DFT results

Hf2MoCoIr2Si3 (space group Amm2) | MACE-MPA-0 (machine-learned potential) | lowest q = 0 optical phonon frequency ν_opt (minus sign if imaginary) 80.58 1/cm